HfN (P63/mmc), (0001) in-plane biaxial strain of +0.5% | DFT (PBEsol) | relative change in the (0001) interplanar spacing -0.221 %
layered NbLiO2, (0001) in-plane biaxial strain of -0.5% | DFT (PBE) | relative change in the (0001) interplanar spacing 0.160 %
Zn2MgO3 (P3m1), (0001) in-plane biaxial strain of -1% | DFT (PBEsol) | relative change in the (0001) interplanar spacing 1.057 %
WNb3HfC5 (R3m), (0001) in-plane biaxial strain of +0.5% | DFT (PBEsol) | relative change in the (0001) interplanar spacing -0.341 %
Hf3TiAl2C2 (P-3m1), +0.75% biaxial strain in the (0001) plane | DFT (r2SCAN) | relative change in the (0001) interplanar spacing -0.352 %
SrAu2 (P6/mmm), -0.5% biaxial strain in the (0001) plane | DFT (PBE) | relative change in the (0001) interplanar spacing 0.602 %
CdS (P3m1), (0001) in-plane biaxial strain of +3% | DFT (r2SCAN) | relative change in the (0001) interplanar spacing -2.757 %
MoNbHf2N4 (P-6m2), (0001) in-plane biaxial strain of +0.5% | DFT (PBEsol) | relative change in the (0001) interplanar spacing -0.315 %
Na2AgI3 (P-3m1), +0.8% biaxial strain in the (0001) plane | DFT (PBEsol) | relative change in the (0001) interplanar spacing -0.853 %
Ti5CN4 (R-3m), (0001) in-plane biaxial strain of -2% | DFT (PBEsol) | relative change in the (0001) interplanar spacing 1.347 %
ordered GaSe0.75S0.25 (P3m1), (0001) in-plane biaxial strain of -1% | PBE+D3(BJ) | relative change in the (0001) interplanar spacing 0.619 %
Ni3Co (R-3m), (0001) in-plane biaxial strain of +3% | DFT (PBEsol) | relative change in the (0001) interplanar spacing -1.638 %
Se (P3121), -2% biaxial strain in the (0001) plane | PBE+D3(BJ) | relative change in the (0001) interplanar spacing 1.165 %
ordered Sn0.8Ge0.2SSe (P3m1), (0001) in-plane biaxial strain of -1.5% | PBE+D3(BJ) | relative change in the (0001) interplanar spacing 1.522 %
Sn6Mn3Fe3Sc (P6mm), (0001) in-plane biaxial strain of +1.5% | DFT (PBE) | relative change in the (0001) interplanar spacing -0.653 %
ordered BaS0.5Te0.5 (R-3m), (0001) in-plane biaxial strain of +1.5% | DFT (r2SCAN) | relative change in the (0001) interplanar spacing -1.411 %